Simulation summary

formula; case; theory; remark; Bader charge of the reacting Ru atom at the transition state [e]; Bader charge of the reacting C atom at the transition state [e]; Bader charge of the reacting H atom at the transition state [e]
bare Ru(0001) slab; "reaction Hf(NMe2)4 → C8H23HfN4* + H* (by C-H scission; Hf(NMe2)4 = tetrakis(dimethylamido)hafnium) at a full inhibitor layer of diethyl sulfide (bound by Et2S → C2H5S* + C2H5*; 2.5 per nm²), 1.57 nm² cell"; r2SCAN+rVV10; the inhibitors move aside, over an unknown barrier; 0.09; 0.23; -0.06